Q: What does SCAN+rVV10 give for neutral N(i) in Al2TaTi3N2 in P3m1 (calculated in a cell of 32 atoms)?
A: The density of states within about 0.4 eV of the Fermi level is 0.397 states/eV per atom.

Task: estimate the PBEsol+D3(BJ) result for As(O) in rock-salt CdO (12.5% As substitution).
Answer: density of states within about 0.4 eV of the Fermi level 0.279 states/eV per atom

Q: What does DFT-PBEsol give for a neutral Si vacancy (site 3 of 4) in Sn4Si4CGe7 in Pm (32-atom cell)?
A: The density of states within about 0.4 eV of the Fermi level is 0.220 states/eV per atom.

Q: What does DFT (LDA) give for Au6Pd3Mn2 in C2/m?
A: The density of states within about 0.4 eV of the Fermi level is 0.414 states/eV per atom, the spin polarisation near the Fermi level is -24.32 % and the largest spin moment on one atom is 3.823 μB.

Q: What does DFT-HSE06 give for Si substituting for Al in MgAu4Zn2Al in R-3m (1 in 4)?
A: The density of states within about 0.4 eV of the Fermi level is 0.219 states/eV per atom.

Task: estimate the rSCAN result for InPd2Pt in P4/mmm.
Answer: density of states within about 0.4 eV of the Fermi level 0.726 states/eV per atom

Task: estimate the HISS result for a neutral Ca-on-Pt antisite in Ca2Pt2Pd2P3 in I-4m2 (36-atom cell).
Answer: density of states within about 0.4 eV of the Fermi level 0.227 states/eV per atom

Task: estimate the DFT-PBEsol result for neutral v(C) in Zr3C2 in R-3m (calculated in a cell of 35 atoms).
Answer: density of states within about 0.4 eV of the Fermi level 0.596 states/eV per atom

Task: estimate the DFT-PBEsol result for neutral v(Sc) (next to 2 C and 1 O) in Sc8C3Se4O in R-3m (calculated in a cell of 32 atoms).
Answer: density of states within about 0.4 eV of the Fermi level 0.164 states/eV per atom

Q: What does optB88-vdW give for Al4NiPt4Ru3 in Cm?
A: The density of states within about 0.4 eV of the Fermi level is 0.751 states/eV per atom.

Q: What does SCAN+rVV10 give for a neutral Pt vacancy (site 5 of 5) in La2Pt8P in Cm (33-atom cell)?
A: The density of states within about 0.4 eV of the Fermi level is 0.440 states/eV per atom.

Task: estimate the DFT-r2SCAN result for Ge5Si2C9 in P1.
Answer: density of states within about 0.4 eV of the Fermi level 0.155 states/eV per atom

Task: estimate the DFT-r2SCAN result for Bi2Pd3Hf3Sb in P-6.
Answer: density of states within about 0.4 eV of the Fermi level 0.600 states/eV per atom

Task: estimate the DFT-PBEsol result for CsCl-type CoSi in Pm-3m.
Answer: density of states within about 0.4 eV of the Fermi level 0.703 states/eV per atom, spin polarisation near the Fermi level -35.88 % and largest spin moment on one atom 0.485 μB

Task: estimate the r²SCAN+D3(BJ)-ATM+SOC result for As(S) in SnCuAg2S4 in I-4 (6.25% As substitution).
Answer: density of states within about 0.4 eV of the Fermi level 0.520 states/eV per atom

Task: estimate the DFT-PBEsol result for CuSc3Mg3Ge2 in P31m.
Answer: density of states within about 0.4 eV of the Fermi level 0.478 states/eV per atom

Q: What does SG4 give for Ru(Co) in SnCo2La5 in Fmmm (site fraction 1/8)?
A: The density of states within about 0.4 eV of the Fermi level is 0.999 states/eV per atom.

Task: estimate the DFT-r2SCAN result for neutral v(Ca) in Ir2CaSiGe in P4/nmm (calculated in a cell of 30 atoms).
Answer: density of states within about 0.4 eV of the Fermi level 0.383 states/eV per atom

Task: estimate the DFT-PBEsol result for neutral v(Te) in La4SbAs2Te in P2/m (calculated in a cell of 32 atoms).
Answer: density of states within about 0.4 eV of the Fermi level 0.434 states/eV per atom

Task: estimate the DFT-HSE06 result for Au3Mg5 in P63/mcm (remark: doubtful).
Answer: density of states within about 0.4 eV of the Fermi level 0.288 states/eV per atom

Q: What does DFT-r2SCAN give for a neutral Ti-on-W antisite in TiTaWMo in F-43m (32-atom cell)?
A: The density of states within about 0.4 eV of the Fermi level is 1.165 states/eV per atom.

Q: What does optB88-vdW give for a neutral Zn vacancy (site 1 of 2) in Zr4Zn3Al in P4/mmm (32-atom cell)?
A: The density of states within about 0.4 eV of the Fermi level is 0.792 states/eV per atom.

Task: estimate the DFT-PBEsol result for a neutral Sn vacancy (12-fold site) in Sr3Pd4Sn7 in P-1 (28-atom cell).
Answer: density of states within about 0.4 eV of the Fermi level 0.469 states/eV per atom

Task: estimate the SOGGA result for V3Pt2 in Fmmm.
Answer: density of states within about 0.4 eV of the Fermi level 0.856 states/eV per atom

Task: estimate the DFT-HSE06 result for In substituting for Si in Sc4Ga3Si in Pmm2 (1 in 4).
Answer: density of states within about 0.4 eV of the Fermi level 0.554 states/eV per atom

Task: estimate the DFT-HSE06 result for Pb(Mo) (next to 2 V and 6 W) in Mo6W5V in Immm (site fraction 1/12).
Answer: density of states within about 0.4 eV of the Fermi level 0.404 states/eV per atom

Q: What does r²SCAN+SOC give for a neutral Cu-on-Ag antisite (site 2 of 4) in Ag7Cu2 in C2/m (36-atom cell)?
A: The density of states within about 0.4 eV of the Fermi level is 0.273 states/eV per atom.

Q: What does MN15-L give for PbZn3S4 in Pm-3m?
A: The density of states within about 0.4 eV of the Fermi level is 0.131 states/eV per atom.

Q: What does DFT-PBEsol give for a neutral Nb-on-Ta antisite in Ta2NbSb in P42/mmc (32-atom cell)?
A: The density of states within about 0.4 eV of the Fermi level is 0.578 states/eV per atom.

Q: What does DFT-r2SCAN give for SnPd7Ge2 in Fmmm?
A: The density of states within about 0.4 eV of the Fermi level is 0.322 states/eV per atom.

Task: estimate the DFT-PBEsol result for Ag substituting for Al in Fe3Al in Fm-3m (12.5% Ag).
Answer: density of states within about 0.4 eV of the Fermi level 1.032 states/eV per atom, spin polarisation near the Fermi level -25.82 %, net spin moment of the cell 47.99 μB and largest spin moment on one atom 2.402 μB

Q: What does r²SCAN-L give for Pt4Se7Te in P3m1?
A: The density of states within about 0.4 eV of the Fermi level is 0.280 states/eV per atom.